Computed values

Formula & Case & Method & Remark & Result \\
\hline
amorphous In-Ga-Zn oxide (In:Ga:Zn = 1:3:6) & random O atom, defect-free & r²SCAN with a full core hole & such values missed their lab check; a learned potential made the glass & 1σ scatter in the centre of gravity of the oxygen K-edge absorption among 32 sites 0.17 eV; centre of gravity of the oxygen K-edge absorption spectrum in the range 528–548 eV (broadened by 1 eV, calibrated to the experimental ZnO peak), mean for the 4 sites with 2 Ga and 1 Zn nearest neighbours 538.66 eV; centre of gravity of the oxygen K-edge absorption spectrum in the range 528–548 eV (broadened by 1 eV, calibrated to the experimental ZnO peak), mean for the 3 sites with 1 Ga and 2 Zn nearest neighbours 538.76 eV; centre of gravity of the oxygen K-edge absorption spectrum in the range 528–548 eV (broadened by 1 eV, calibrated to the experimental ZnO peak), mean for the 5 sites with 1 Ga and 3 Zn nearest neighbours 538.64 eV; site-averaged O K-edge XANES centroid for O coordinated by 1 In + 1 Ga + 2 Zn (6 sites, range 528–548 eV, broadening 1 eV, aligned to the experimental ZnO peak) 538.54 eV; centre of gravity of the oxygen K-edge absorption spectrum in the range 528–548 eV (broadened by 1 eV, calibrated to the experimental ZnO peak), mean for the 3 sites with 1 In and 3 Zn nearest neighbours 538.73 eV \\
amorphous indium gallium zinc oxide with an atomic ratio of In:Ga:Zn = 1:1:4 & random O atom, defect-free & r²SCAN with half a core hole & such values missed their lab check; a learned potential made the glass & 1σ scatter in the centre of gravity of the oxygen K-edge absorption among 32 sites 0.36 eV; centre of gravity of the oxygen K-edge absorption spectrum in the range 528–548 eV (broadened by 1 eV, calibrated to the experimental ZnO peak), mean for the 6 sites with 1 Ga and 2 Zn nearest neighbours 538.90 eV; centre of gravity of the oxygen K-edge absorption spectrum in the range 528–548 eV (broadened by 1 eV, calibrated to the experimental ZnO peak), mean for the 4 sites with 1 Ga and 3 Zn nearest neighbours 539.16 eV; site-averaged O K-edge XANES centroid for O coordinated by 1 In + 1 Ga + 1 Zn (4 sites, range 528–548 eV, broadening 1 eV, aligned to the experimental ZnO peak) 538.76 eV; centre of gravity of the oxygen K-edge absorption spectrum in the range 528–548 eV (broadened by 1 eV, calibrated to the experimental ZnO peak), mean for the 4 sites with 1 In and 3 Zn nearest neighbours 538.80 eV; O K-edge NEXAFS centroid position (528 to 548 eV, broadened by 1 eV, energy axis calibrated on the experimental ZnO peak, mean of the 4 absorbing sites with a first coordination shell of 4 Zn) 538.97 eV \\